Computed values

r²SCAN+rVV10 predicts that BaBe₂As₂ [I4/mmm] has a net magnetization of 0.00 Bohr magnetons per atom.
HSE06, as a correction to r²SCAN predicts that the (001) surface of LiCd₂InS₄ [P2/m] has an ionization energy (HSE06) of 7.07 eV and an EA (HSE06) of 4.95 eV.
r²SCAN+rVV10 gives Li₅Ga₁₁Sb₆SiSe₁₂ [P1] a modulus of rigidity of 24 GPa and a Young's modulus of 61 GPa.
HSE gives SrB6O10 [P21] a theoretical minimum direct band gap of 9.48 eV.
r²SCAN predicts that KScZrTaN₄ [R3m] has a bulk modulus B0 of 166 GPa.
r²SCAN gives Ru3Ir2ZnSi4 [R-3m] a net magnetization of 0.00 Bohr magnetons per atom.
r²SCAN predicts that Ni₂Ir₁₁HgSn₁₂Bi₂ [R3̄m] has a D_calc of 12.62 g cm⁻³, a cohesive energy per atom of 4.90 eV per atom and a N(EF) of 0.399 per eV per atom.
r²SCAN+rVV10 gives Na₂Li₂Mg₂Sn₆B₉N₉Se₁₆ [P6̄m2] a modulus of rigidity of 28 GPa and a Young's modulus of 72 GPa.
derived from HSE06, and from the study of a defect (r²SCAN, against HSE06's band edges) gives zinc-site lithium (Li_Zn) in PbZn₈Ge₃O₁₆ [P2] a distance from the dopant's acceptor transition level to the nearer of the VBM and CBM of 0.65 eV.
r²SCAN predicts that ThZrSb [P4/nmm] has a heat of formation of -0.79 eV per atom.
r²SCAN+rVV10 predicts that MnSn₅O₁₂ [Pmmm] has a net magnetization of 0.00 Bohr magnetons per atom.
r²SCAN+rVV10 gives HgNb2S4 [R-3m] a heat of formation of -1.04 eV per atom.
r²SCAN gives TlUVO₆ [P2₁/c] a D_calc of 6.67 g cm⁻³, an energy above the convex hull of competing phases of -57 meV atom⁻¹ and a cohesive energy per atom of 5.92 eV per atom.
r²SCAN gives CuZn₄S₄F [P2₁3] a volume per atom of 18.9 A^3/atom.
r²SCAN gives Ni₅Ir₁₀Au₃ [P3̄m1] (remark: the magnetic order is undecided) a net magnetization of 0.13 Bohr magnetons per atom.
r²SCAN predicts that Ba₂Nb₇O₁₀ [I4/mmm] has a D_calc of 6.83 g cm⁻³, an energy above the convex hull of competing phases of 61 meV atom⁻¹, a cohesive energy per atom of 6.63 eV per atom and a N(EF) of 0.19 per eV per atom.
HSE gives Be₂Ga₅P₅Se₂ [Imm2] a heat of formation of -0.61 eV per atom.
r²SCAN, against HSE06's band edges gives magnesium-site lithium (Li_Mg) in Mg₂SeS [P6₃/mmc] a depth ΔE of the deepest defect level from the closer of Ec and Ev of 0.36 eV and a dopant acceptor ionization energy EA − EV of 0.36 eV.
r²SCAN+rVV10 gives Li₄Al₃Sb₂Te₂I₃ [I4̄m2] a heat of formation of -0.88 eV per atom.
r²SCAN+rVV10 predicts that Ca4SbAs [I4mm] has a theoretical band gap Eg of 0.64 eV.
r²SCAN predicts that Ti₂₁Ge₁₁ [Amm2] (remark: the magnetic order is undecided) has a largest atom-resolved magnetic moment of 0.09 Bohr magnetons, a magnetisation μ0M of 0.00 T, a magnitude of the spin polarisation of the Fermi-level density of states of 2 % and an energy of the lowest non-ferromagnetic order relative to the ferromagnetic state of -1 meV per magnetic atom.
r²SCAN+U+rVV10 predicts that the (001) surface of Sr₇MnTaW₇O₃₂ [P1] (on: anion) has an adsorption energy of atomic hydrogen on a surface anion of -1.18 eV.
In experiments on TmAgSe2 (P212121), the density is 7.35 g/cm³ (orthorhombic, AgErSe2 type, X-ray density). r²SCAN predicts that TmAgSe₂ [P2₁2₁2₁] has a D_calc of 7.48 g cm⁻³ and an energy above the convex hull of competing phases of 5 meV atom⁻¹.
r²SCAN gives the (110) surface of Sr₂Ga₃Ge [Fmmm] a specific surface energy of 0.90 J m⁻².
r²SCAN+rVV10 predicts that K₄NaIn₂SbTe₄S₄ [P4̄2m] has a theoretical minimum direct band gap of 1.89 eV.
r²SCAN gives HfZrN₂IBr [P2₁/m] a volume per atom of 20.9 A^3/atom.
r²SCAN gives Al23B50 [P-1] a volume per atom of 8.6 A^3/atom.
r²SCAN gives Zr₂SnO₂ [I4/mmm] a net magnetization of 0.00 Bohr magnetons per atom.
r²SCAN+U predicts that Ac₄Co₃GaO₁₂ [P1̄] (remark: the magnetic order is undecided) has a largest atom-resolved magnetic moment of 2.90 Bohr magnetons and a magnetisation μ0M of 0.14 T.
r²SCAN predicts that BaZr6Ta2Sb4S24 [P-31m] has a heat of formation of -1.27 eV per atom.
r²SCAN+rVV10 predicts that La₂MgPd₂ [P4/mbm] has a bulk modulus B0 of 68 GPa.
r²SCAN gives MgTiNb₇Ge₄C₆ [Pm] a net magnetization of 0.00 Bohr magnetons per atom.